First-principles data

| Formula | Space group | Case | Theory | Remark | Result |
|---|---|---|---|---|---|
| RhPt$_{2}$Zn | - | (100) film, ~8 Å thick ({110} of the parent tetragonal lattice), outermost Pt replaced by Ir | PBEsol | - | work function 5.29 eV |
| Ti4CO5 | C2/m | - | r²SCAN | - | closest atom–atom distance 1.906 Å |
| (11$\bar{2}$0) InAu$_{2}$SbBi$_{2}$ surface | R3m, No. 160 | film thickness 9.4 Å | HSE06 | - | theoretical E$_{gap}$ 0.00 eV |
| (101) YRhPO surface | P4/nmm, No. 129 | film thickness 10.5 Å | PBEsol | - | mean density of states in a window of roughly ±0.2 eV centred on E$_{F}$ 0.156 states/eV per atom |
| Yb2Ni4SnPb | P4/mmm | - | rMS-RPBEl | 4f levels left out | theoretical E$_{gap}$ 0.00 eV |
| ZnGaAsS | R3m, No. 160 | - | r²SCAN | - | average volume per atom 21.3 Å³/atom |
| ordered BaS$_{0.25}$Se$_{0.75}$ | R$\bar{3}$m, No. 166 | neutral missing Ba atom (next to 3 S and 3 Se), simulation box of 32 atoms | DD-PBE0 | - | theoretical gap between the highest occupied and lowest unoccupied levels 0.000 eV; total magnetization of the cell 2 μ_B; largest local magnetic moment (spin contribution) 0.357 μ_B |
| antarcticite (CaH$_{12}$O$_{6}$Cl$_{2}$) | - | S on the O site (3-fold site), on 1 of 12 sublattice sites | HSE06 | - | substitutional energy 3.29 eV |
| (110) Ba$_{3}$Zn$_{4}$Ge$_{2}$ surface | C2/m, No. 12 | film thickness 4.1 Å | HSE06 | doubtful: it includes the strain energy of another functional's geometry | surface energy γ 0.53 J m⁻² |
| Mg4ZnSe5 | I-4m2 | (100) surface, 6.2 Å film | BLYP | - | theoretical lowest direct bandgap 2.468 eV |
| (11$\bar{2}$0) ordered Mg$_{0.25}$Hg$_{0.75}$Te surface | R3m, No. 160 | film thickness 9.2 Å | HSEsol | - | ionization potential 5.60 eV |
| LaTiAlGe2 | I-4m2 | V substituting for Ti, 1 in 5 | HSE06 | - | substitutional energy 0.24 eV |
| NbWSnS$_{6}$ | - | Se on the S site (next to 2 Nb and 1 W) in a sheet, on 1 of 30 sublattice sites | r²SCAN | - | a-axis lattice constant 3.371 Å; unit-cell edge length b 17.77 Å; out-of-plane distance between the outermost atoms 3.376 Å; average distance from the dopant site to its 3 nearest neighbors 2.573 Å; per-atom area change ΔA/A$_{0}$ 0.214 % |
| Sc3Rh4Zn | R-3m | (10-10) surface, 6.4 Å film | HISS | - | mean density of states in a window of roughly ±0.2 eV centred on E$_{F}$ 0.320 states/eV per atom |
| WPd$_{2}$ | I4/mmm, No. 139 | - | r²SCAN | - | a-axis lattice constant 2.755 Å; c-axis lattice parameter 11.94 Å |
| CsRhSe$_{2}$ | R3m, No. 160 | neutral interstitial Cu, simulation box of 28 atoms | EV93 | - | total magnetization of the cell 1.001 μ_B; largest local magnetic moment (spin contribution) 0.120 μ_B |
| HfTaFe$_{4}$ | F$\bar{4}$3m, No. 216 | neutral missing Hf atom, simulation box of 24 atoms | r²SCAN | - | average outward relaxation of the first-neighbor shell around the defect -0.061 Å; maximum displacement of a host atom from its unrelaxed position 0.202 Å |
| ordered TaWS$_{3.5}$Te$_{0.5}$ | P3m1, No. 156 | - | r2SCAN+D3(BJ)-ATM+SOC | - | mean density of states in a window of roughly ±0.4 eV centred on E$_{F}$ 0.340 states/eV per atom |
| UOF$_{4}$ | R3m, No. 160 | neutral missing O atom, 36-atom supercell, referenced to the pure elements | SevenNet-0 (machine-learned potential) | - | energy of formation 0.71 eV |
| (110) Ca$_{4}$PbTe$_{5}$ surface | I4/mmm, No. 139 | film thickness 9.5 Å | PET-OMat-S (machine-learned potential) | - | surface energy γ 0.27 J m⁻² |
| (100) Ba$_{2}$Y$_{2}$Ge$_{2}$O surface | I4/mmm, No. 139 | film thickness 4.6 Å | HSE06 | doubtful: it includes the strain energy of another functional's geometry | surface energy γ 0.77 J m⁻² |
| Zn$_{3}$Hg$_{4}$STe$_{6}$ | Cm, No. 8 | - | Stillinger-Weber (force field) | - | θ$_{D}$ from the mean sound velocity 168.0 K |
| Mg3Zn4Se7 | R3m | - | PET-OMat-S (machine-learned potential) | - | K$_{0}$ 50 GPa |
| CdCl2-type CoCl$_{2}$ | R$\bar{3}$m, No. 166 | sheet, thickness 1 layer | HSE06 | - | magnetic moment per atom 1.00 μB per atom |